O-vacancy defect near the interface of an amorphous HfO<sub>2</sub> film on amorphous In<sub>2</sub>O<sub>3</sub>, 3-coordinated site (all In) in amorphous In<sub>2</sub>O<sub>3</sub>, 3.7 Å away from interface 1 by HISS (remark: one site in one model; the glass itself may hold the carrier; a lower structure may be missing; the same calculation in HSE06 missed its lab check) => thermodynamic transition level ε(+2/0) relative to the valence band maximum of amorphous In<sub>2</sub>O<sub>3</sub> 2.65 eV